Calculated properties

Crystal & Space group & Case & Method & Remark & Result \\
\hline
PtNi3CuAl3 & P4mm & Ag substituting for Pt, 1 in 4 & r²SCAN+rVV10 & - & density of states within about 0.4 eV of the Fermi level 0.398 states/eV per atom \\
triclinic InSe$_{3}$ & P1 & - & rVV10 & doubtful & hole mass (harmonic mean over directions) 0.938 m_e \\
orthorhombic Sn$_{2}$In$_{3}$Ni$_{5}$ & Cmcm & (010) facet, film 12.7 angstroms in thickness & DFT (r2SCAN) & - & surface energy 1.29 J/m2 \\
rhombohedral MoTiC$_{2}$ & R3m & - & DFT (r2SCAN) & - & lattice constant a 3.005 Å; lattice constant c 15.75 Å \\
SrInAlGe2 & P3m1 & (11-20) surface, 6.5 Å film & DFT (LDA) & doubtful: it includes the strain energy of another functional's geometry & surface energy 0.83 J/m2 \\
rhombohedral Ru$_{2}$La$_{3}$ & R-3c & H$_{i}^{0}$, La-rich environment, 30 atoms per supercell & hybrid DFT (HSE06) & doubtful: it includes the strain energy of another functional's geometry & formation energy -0.32 eV \\
monoclinic FeSbSe & P2$_{1}$/c & - & DFT (r2SCAN) & - & theoretical smallest direct gap 0.775 eV \\
orthorhombic Ga$_{3}$PAsSb & Pmn2$_{1}$ & Be$_{Ga}$ (next to 1 As, 2 P and 1 Sb), on 1 of 12 sublattice sites & hybrid DFT (HSE06) & - & theoretical widest gap near the Fermi level 0.645 eV; theoretical gap between filled and empty levels 0.000 eV \\
tetragonal double perovskite AuAgCs$_{2}$Cl$_{6}$ & - & (100) facet, film 14.4 angstroms in thickness & hybrid DFT (HSE06) & - & theoretical smallest direct gap 2.161 eV \\
cubic HgCd$_{3}$S$_{4}$ & P-43m & Zn$_{Hg}$, on 1 of 4 sublattice sites & hybrid DFT (HSE06) & - & theoretical widest gap near the Fermi level 1.792 eV; theoretical gap between filled and empty levels 1.792 eV \\
orthorhombic RhTaGe & Pnma & (010) facet, film 7.7 angstroms in thickness & hybrid DFT (HSE06) & doubtful: it includes the strain energy of another functional's geometry & surface energy 2.67 J/m2 \\
orthorhombic Cu$_{6}$ZrHf & Pmm2 & V$_{Cu}^{0}$ (site 4 of 4), 32-site supercell & DFT (r2SCAN) & - & density of states within about 0.4 eV of the Fermi level 0.489 states/eV per atom \\
cubic AlGaCo$_{2}$ & Fm-3m & (110) facet, film 4.0 angstroms in thickness & DFT (PBEsol) & - & mean distance to the nearest neighbour 2.457 Å; distance between the film's outermost nuclei 2.468 Å; shortest distance between two atoms 2.455 Å \\
4Hc-TaSe$_{2}$ & - & - & rev-vdW-DF2 & - & density of states within about 0.4 eV of the Fermi level 0.685 states/eV per atom \\
Ru2Co3Ni & P3m1 & (11-20) surface, 5.2 Å film & hybrid DFT (HSE06) & doubtful: the cells may be in different spin or electronic states, so their differences needn't come from the stated change & density of states within about 0.2 eV of the Fermi level 0.384 states/eV per atom; spin polarisation near the Fermi level 3.62 % \\
trigonal Sr$_{5}$Sb$_{4}$O$_{15}$ & P-3m1 & - & r²SCAN0 & - & theoretical band gap 2.22 eV \\
Sc3CoIn & P63/mmc & Rh substituting for Co, 1 in 6 & SCAN+rVV10 & - & density of states within about 0.4 eV of the Fermi level 0.781 states/eV per atom \\
Hf2TiTe6 & R-3 & sheet, 1 layer & r²SCAN+D3(BJ) & - & formation energy -0.82 eV/atom \\
monoclinic IrV$_{2}$Te$_{6}$ & C2/m & (010) facet, film 5.9 angstroms in thickness & DFT (PBEsol) & - & mean distance to the nearest neighbour 2.509 Å; distance between the film's outermost nuclei 4.127 Å; shortest distance between two atoms 2.258 Å \\
rhombohedral Y$_{3}$Ca$_{5}$S$_{8}$ & R-3m & V$_{Ca}^{0}$ (site 2 of 3), 32-atom supercell, elemental reference states & DFT (r2SCAN) & doubtful & formation energy 2.01 eV \\
tetragonal WO$_{3}$ & P-42$_{1}$m & Sn$_{W}$, on 1 of 8 sublattice sites & DSH & doubtful & net spin moment of the cell 2 μB \\
K2TlInO4 & P2/m & neutral In-on-Tl antisite, 32-atom cell, from the pure elements & r²SCAN+D3(BJ)-ATM & - & formation energy -2.56 eV \\
cubic SnAgSb & F-43m & - & DFT (r2SCAN) & - & formation energy 0.12 eV/atom \\
monoclinic CdSbSe$_{2}$I & C2/m & (100) facet, film 13.5 angstroms in thickness & HISS+SOC & - & electron affinity 4.56 eV \\
rhombohedral BiPt$_{2}$Se$_{3}$ & R-3m & - & HSE06+D3(BJ) & - & density of states within about 0.4 eV of the Fermi level 0.347 states/eV per atom \\
tetragonal GaNiV & I4mm & (110) facet, film 7.5 angstroms in thickness & vdW-DF3-opt1 & - & work function 4.62 eV \\
orthorhombic HfBa$_{2}$OS$_{3}$ & Immm & - & r²SCAN+D3(BJ) & - & hole mass (harmonic mean over directions) 0.657 m_e \\
V5B2P & I4/mcm & neutral P-on-V antisite (14-fold site), 32-atom cell, from the pure elements & DFT (r2SCAN) & - & formation energy 3.07 eV \\
tetragonal BiMgRb & P4/nmm & (100) facet, film 4.9 angstroms in thickness & HISS & - & theoretical smallest direct gap 1.379 eV \\
cubic AgScCs$_{2}$F$_{6}$ & Fm-3m & - & hybrid DFT (HSE06) & - & formation energy -3.11 eV/atom \\
monoclinic CdNaSbS$_{3}$ & C2/c & - & PBEsol+D3(BJ) & doubtful: it includes the strain energy of another functional's geometry & formation energy -0.73 eV/atom \\
tetragonal Sc$_{2}$YSb$_{3}$ & I4/mmm & (100) facet, film 8.4 angstroms in thickness & DFT (LDA) & - & density of states within about 0.2 eV of the Fermi level 0.267 states/eV per atom \\